Simulation summary

crystal	symmetry	method	remark	formation energy [eV/atom]
Ag2InF5	Immm, No. 71	optPBE-vdW	-	-1.9
In3Ga3AlSb7	R3m, No. 160	DFT (LDA)	doubtful: it includes the strain energy of another functional's geometry	-0.1
KLi2VO4	I-42m	DFT-r2SCAN	-	-2.5
CaGaSiN	P4/nmm	PET-OMAD-S (machine-learned potential)	-	-0.6
Ga7NAs6	R3	r²SCAN+D3(BJ)-ATM	-	-0.4
CrNiIrPt	Pmmm, No. 47	DFT-PBEsol	-	-0.1
Pb2ZnSSe2	Imm2	DFT-HSE06	-	-0.5
IrNiSn4	P4/mmm	r²SCAN+rVV10	-	-0.2
GeSi4C4Sn	I-4, No. 82	DFT-HSE06	-	0.2
Y5Ge	C2/m	DFT-r2SCAN	-	-0.2
CdIr2Sn2	P-3m1, No. 164	DFT-HSE06	-	-0.2
SrGaAlS4	P4/nbm	optB88-vdW	-	-1.6
Ag2SnSTe2	Cmc21, No. 36	AM05	-	-0.1
SnZn4Te2Se3	Cm, No. 8	DFT-HSE06	doubtful: it includes the strain energy of another functional's geometry	-0.6
CuHg2GaSe2S2	P1, No. 1	DFT-r2SCAN	-	-0.4
Na3TaS2Se2	Fmm2, No. 42	DFT-r2SCAN	-	-1.3
Sc2TeSe	P-6m2, No. 187	DFT-r2SCAN	-	-1.6
GaAlAsSb	P3m1, No. 156	DFT-r2SCAN	-	-0.4
CuHg2AlS4	I-42m, No. 121	PBEsol+D3(BJ)	-	-0.6
Al4PNSb2	P-4m2, No. 115	DFT-PBEsol	-	-0.2
Ag2TlBiI4Br2	P1, No. 1	r²SCAN+SOC	-	-0.6
TiNiSi4	R-3m, No. 166	WC	doubtful: it includes the strain energy of another functional's geometry	-0.4
Ce2Rh	R-3m, No. 166	SevenNet-0 (machine-learned potential)	doubtful: it relaxed to a cell whose proportions differ from the given one's by over 8%	-0.4
Y4Ga2Al	R-3m, No. 166	BEEF-vdW	-	-0.4
Cs2NaLiZn2Se4	C222, No. 21	r²SCAN+SOC	-	-1.2
wurtzite-derived Zn2SbN3	-	PET-OMAD-S (machine-learned potential)	-	0.1
Ba5Sb2OTe	P4/mmm, No. 123	DFT-PBEsol	-	-1.6
SrLaPd4As4	Cmmm	WC	doubtful: it includes the strain energy of another functional's geometry	-0.9
La2NiSb	Amm2, No. 38	MACE-MPA-0 (machine-learned potential)	-	-0.7
RbIn2TlSe4	P-6m2	DFT-PBEsol	-	-0.7
ScLaO3	C2/c, No. 15	MACE-MPA-0 (machine-learned potential)	-	-3.7
ScPdCu2Ni2	Imm2, No. 44	DFT-HSE06	-	-0.4